Calculated properties

Compound  System  Theory  Remark  Thermodynamic threshold (T = 0 K) [eV]
gas-phase ion-pair formation e⁻ + GeCl3(SMe) → GeCl3⁻ + SMe⁺ (rearranged) + e⁻  -  PBE0-D3(BJ)//ωB97X-D3(BJ)  not checked against measurements  7.24
the gas-phase dissociative ionization e⁻ + Sc(OAc)3 → Sc(OAc)2⁺ + OAc + 2 e⁻  -  B2GP-PLYP-D3(BJ)//ωB97X-D3(BJ)  not checked against measurements  11.44
gas-phase dissociative electron attachment e⁻ + InMe2(NEtMe) → InMe(NEtMe) + CH3⁻  -  CCSD(T)//ωB97X-D3(BJ)  not checked against measurements  2.68
gas-phase dissociative ionization e⁻ + IrCp(CO)(NCMe) → IrCp(NCMe)⁺ (rearranged) + CO + 2 e⁻  NCMe: acetonitrile  r2SCAN-D4//ωB97X-D3(BJ)  not checked against measurements  8.96